First-principles data

r2SCAN gives PtGeSeTe in P4/mmm (remark: doubtful) a density of states within about 0.2 eV of the Fermi level of 0.356 states/eV per atom.

PW91 predicts that a sheet of ZrVSe2Te2 has a density of states within about 0.2 eV of the Fermi level of 0.561 states/eV per atom, a spin polarisation near the Fermi level of 56.95 % and a largest spin moment on one atom of 1.269 μB.

PW91 gives SnAs2S2Te2 in I-4m2 a density of states within about 0.2 eV of the Fermi level of 0.604 states/eV per atom.

LDA gives Pb3Ge5 in Pmm2 (on the lattice of Sn3Ge5) a density of states within about 0.2 eV of the Fermi level of 0.159 states/eV per atom.